Calculated properties

| crystal | system | theory | shortest center-to-ligand Ti-S distance [Å] | max. central atom-ligand distance d(Ti-S) [Å] | minimum bond angle θ(S–Ti–S) [deg] | widest S–Ti–S angle [deg] |
|---|---|---|---|---|---|---|
| gaseous Ti(SMe)4 | name: tetrakis(methanethiolato)titanium | ωB97X-D3(BJ) | 2.246 | 2.268 | 104 | 116 |
| gaseous Ti(SMe)4⁻ | doublet, anion of: tetrakis(methanethiolato)titanium | ωB97X-D3(BJ) | 2.340 | 2.362 | 107 | 113 |